## Sr2CrRuO6 (P4/mbm)
r²SCAN results
magnetic moment per atom: 0.00 μB/atom

## Ba3Cr2O8 (C2)
r²SCAN+U results
magnetic moment per atom: 0.15 μB/atom